| Formula | Space group | System | Method | Remark | Result | lab value |
|---|---|---|---|---|---|---|
| tetragonal MgNbNi$_{2}$ | No. 123 | - | HSEsol | - | average volume per atom 13 Å^3/atom | - |
| monoclinic MgCdHg$_{2}$Se$_{4}$ | No. 8 | - | DFT-PBEsol | - | bulk modulus B$_{0}$ 50 GPa | - |
| tetragonal zirconia (ZrO$_{2}$) | No. 137 | - | PET-OMAD-S+D3(BJ) (machine-learned potential) | - | direction-averaged lattice contribution to the thermal conductivity at 300 K 7.030 W/(m·K); κ$_{lat}$ ⊥ c at 300 K 7.589 W/(m·K); κ$_{ph}$ ∥ c at 300 K 5.912 W/(m·K); average lattice thermal conductivity of the isotopically pure crystal at 300 K 7.066 W/(m·K) | thermal conductivity 3 W/(m K) (tetragonal, ceramic, yttria-stabilised (Y-TZP)), thermal conductivity 2.3 W/(m K) (TZP ceramic) |
| rhombohedral CdNi | No. 166 | - | DFT (r2SCAN) | - | D(E) averaged from about 0.2 eV below to about 0.2 eV above E$_{F}$ 0.834 states/eV per atom; intraband plasma frequency ω$_{p}$ (isotropic average) 4.641 eV; ab-plane unscreened plasma frequency 4.508 eV; Drude plasma energy ħω_p along the c axis 4.895 eV; (ρλ)_avg over directions 9.010 10⁻¹⁶ Ω m²; product of resistivity and electron mean free path in the ab plane 8.970 10⁻¹⁶ Ω m² | - |
| Y-Fe-Ru-Ni compound Y4FeRuNi2 | I4/mmm, tetragonal | (110)-plane biaxial strain: -2.25% | PET-OMat-S (machine-learned potential) | - | average volume per atom 19 Å^3/atom | - |
| monoclinic Sr$_{2}$ScSbO$_{6}$ | No. 12 | - | DFT-PBEsol | - | enthalpy of formation -2.8 eV per atom | - |
| tetragonal ZrPbO$_{4}$ | No. 119 | - | DFT (r2SCAN) | without LO-TO splitting | highest Γ-point phonon frequency 658 cm^-1 | - |
| monoclinic LaLuY$_{2}$O$_{6}$ | No. 6 | +1% [100] uniaxial strain, lateral dimensions fixed | DFT (r2SCAN) | - | E(ε) − E(0) 0.740 meV/atom; uniaxial normal stress (compression negative) 1.680 GPa | - |